{"formula": "Fe3Co5", "sg": "P4mm", "case": "Ga substituting for Co (site 1 of 5), 1 in 20", "xc": "GGA-PBEsol", "mean density of states in a window of roughly ±0.4 eV centred on EF [states/eV per atom]": 0.970, "spin polarization near EF [%]": -57.68, "net spin magnetisation per cell [Bohr magnetons]": 62.65, "max. atomic spin moment ms [Bohr magnetons]": 2.719}
{"formula": "CoGaY", "sg": "P31m, No. 157", "xc": "GGA-PBEsol", "mean density of states in a window of roughly ±0.4 eV centred on EF [states/eV per atom]": 0.847}
{"formula": "Rh3W", "sg": "P63/mmc, No. 194", "case": "Sc(W), 1 of 6 replaced", "xc": "OFR2", "mean density of states in a window of roughly ±0.4 eV centred on EF [states/eV per atom]": 0.675}
{"formula": "Fe3Ru3V2", "sg": "R3m, No. 160", "xc": "r²SCAN", "remark": "doubtful", "mean density of states in a window of roughly ±0.4 eV centred on EF [states/eV per atom]": 0.516, "spin polarization near EF [%]": -14.97, "max. atomic spin moment ms [Bohr magnetons]": 3.274}